h-BN (#194), Mg-N pair (Mg_B–N_B), at the measured lattice, charge +2, spin 1/2, about C1 symmetry, nucleus: B with 3 N at 1.43 to 1.46 Å, 1.43 Å from the atom with the most spin by DD-PBE0 on HSE06 geometries -> isotropic ¹¹B hyperfine coupling constant -15.2 MHz, ¹¹B anisotropic hyperfine constant b (A∥ = a + 2b) 5.40 MHz, ¹¹B nuclear quadrupole coupling eQV_zz/h 3.69 MHz, Voronoi spin population of the atom 0.007 electrons